Computed values

## 4H-carborundum, silicon-site nickel (Ni_Si) (site 2 of 2), sublattice concentration 1/16
DFT (LDA) results
remark: doubtful: it includes the strain energy of another functional's geometry
substitutional energy: 4.3 eV

## rock-salt PbTe [Fm-3m], Ta substituting for Pb, 1 in 16
MACE-MPA-0 (machine-learned potential) results
substitutional energy: 2.0 eV

## Cr2B [I4/mcm], Mn substituting for Cr, 1 in 16
MS-B86bl results
remark: doubtful: it includes the strain energy of another functional's geometry
substitutional energy: -0.1 eV

## silver aluminum disulfide (AgAlS2) [P3m1, no. 156], silver-site lithium (Li_Ag), sublattice concentration 1/9
DFT-PBEsol results
substitutional energy: -2.1 eV

## Mg7Ga4 [P-6m2, no. 187], gallium-site lead (Pb_Ga) (11-fold site), sublattice concentration 1/12
r2SCAN+SOC results
substitutional energy: 0.4 eV

## Ti2MoGe6 [C222, no. 21], titanium-site tantalum (Ta_Ti), sublattice concentration 1/8
vdW-DF3-opt2 results
remark: doubtful: it includes the strain energy of another functional's geometry
substitutional energy: 0.7 eV

## Zr3Zn3N [Fd-3m], Ga substituting for Zn (12-fold site), 1 in 12
PET-OMat-S (machine-learned potential) results
substitutional energy: -0.5 eV

## CuZnP2O7 [C2, no. 5], oxygen-site nitrogen (N_O) (site 1 of 4), sublattice concentration 1/28
SevenNet-l3i5 (machine-learned potential) results
substitutional energy: 3.8 eV

## ZrTa5Al2C4 [P-3m1], Hf substituting for Ta (site 3 of 3), 1 in 20
DFT-r2SCAN results
remark: doubtful
substitutional energy: -0.8 eV

## Pt2Te3 [C2/m, no. 12], platinum-site lithium (Li_Pt) (next to 3 Pt and 3 Te), sublattice concentration 1/12
PET-MAD-S 1.6 (machine-learned potential) results
remark: doubtful: it includes the strain energy of another functional's geometry
substitutional energy: 0.4 eV

## VNb2TaC4 [P4/mmm, no. 123], niobium-site tungsten (W_Nb), sublattice concentration 1/8
DFT-r2SCAN results
substitutional energy: 1.5 eV

## MgCd2SSe2 [Imm2, no. 44], selenium-site arsenic (As_Se), sublattice concentration 1/10
DFT-r2SCAN results
substitutional energy: 2.5 eV

## YPt2Pd3 [C2/m, no. 12], platinum-site zinc (Zn_Pt) (next to 6 Pd and 6 Pt), sublattice concentration 1/12
DFT-r2SCAN results
substitutional energy: -0.4 eV

## ordered Hg0.5Zn0.5Te [Pmn21, no. 31], tellurium-site bismuth (Bi_Te) (next to 3 Hg and 1 Zn), sublattice concentration 1/16
DFT-PBEsol results
substitutional energy: 1.3 eV

## Ag3In4Sn [P3m1, no. 156], tin-site lead (Pb_Sn), sublattice concentration 1/4
mBEEF results
remark: doubtful: it includes the strain energy of another functional's geometry
substitutional energy: 0.0 eV

## L12 AuCu3 [Pm-3m, no. 221], copper-site silver (Ag_Cu), sublattice concentration 1/24
PBEsol+D3(BJ) results
remark: doubtful: it includes the strain energy of another functional's geometry
substitutional energy: 0.4 eV